Simulation summary

| Formula | Space group | Method | Result |
|---|---|---|---|
| SnEuBr4 | R-3m | r²SCAN+rVV10 | plasma energy ħω_p 0.40 eV; r.m.s. Fermi speed 1.32 ×10⁵ m/s; figure of merit ρ0λ 629 ×10⁻¹⁶ Ω m²; lowest Drude plasma frequency 0.08 eV; largest principal plasma frequency 0.49 eV; resistivity–mean free path product along the best axis 427 ×10⁻¹⁶ Ω m² |
| CeYbP2O8 | C2 | r²SCAN+U | minimum P–O interatomic distance 1.53 angstrom; minimum Yb–O interatomic distance 2.33 angstrom; minimum Ce–O interatomic distance 2.44 angstrom |
| SnHg3H4 | P-1 | r2SCAN | real part of the dielectric constant at a wavelength of 633 nm -9.8; imaginary part of the dielectric constant at a wavelength of 633 nm 5.7 |
| Pd3Ba2As3 | Immm | r2SCAN | small-sphere absorption in water over the 400–700 nm range 20 μm²/μm³; small-sphere absorption in water over the 700–1350 nm range 8.3 μm²/μm³ |
| Ag2InF5 | Pnma | r²SCAN shifted to the HSE06 gap | long-wavelength refractive index 1.68; high-frequency dielectric constant ε∞ 2.81; real part of the complex refractive index at 589 nm 1.70; Δn(λ → ∞) 0.009; double refraction for 589 nm light 0.010; Abbe number 39 |
| PuNa2Se2S | C2/m | r2SCAN | formation energy relative to the convex hull 3 meV per atom; cohesive energy (E_coh) 3.84 eV per atom; crystallographic density Dx 5.32 g cm⁻³; DFT+SOC formation energy -1.615 eV per atom |
| SrPdCuGa2 | I-4m2 | r2SCAN | worst-axis resistivity scaling figure of merit ρ0 × λ 17.6 ×10⁻¹⁶ Ω m² |
| PbRhKH6 | F-43m | r2SCAN | volume 12.6 Å³/atom |
| K3PaU2O9 | P-3m1 | r2SCAN | me* 6.00 m_e |
| Hf3Zn2Al | P4/mmm | r2SCAN | volume 18.0 Å³/atom |
| TiCuGa2 | P4/mmm | r2SCAN | volume 14.2 Å³/atom |
| NpAg2Se3 | P31m | r²SCAN+rVV10 | ab-plane effective electron mass 31 m_e |
| AlPd5Zr | P4/mmm | r2SCAN | N(EF) 0.16 per eV per atom |
| NpPaNa2N4 | P2/m | r2SCAN | heat of formation -1.27 eV per atom |
| Ga2In2Au7 | C2/m | r2SCAN | mean net atomic charge of Au from Bader analysis -0.46 e; mean net atomic charge of In from Bader analysis 0.86 e; mean net atomic charge of Ga from Bader analysis 0.74 e |
| Pd2Fe2Zr2HfAs4 | Pm | r2SCAN | elastic stiffness C11 183 GPa; elastic stiffness C12 93.4 GPa; elastic stiffness C13 73.0 GPa; elastic stiffness C22 190 GPa; elastic stiffness C23 93.7 GPa; elastic stiffness C33 221 GPa |